bare W(110) surface, F atom (bonded to B, and to W of the surface; one of 3 alike) of intact adsorbed BF3, surface coverage 0.88 nm⁻² by PBEsol ΔSCF on r2SCAN+rVV10 geometries (remark: not checked against measurements) -> F 1s binding energy shift relative to F bonded to B in gas-phase BF₃ (work function of the adsorbate-free surface added) -3.74 eV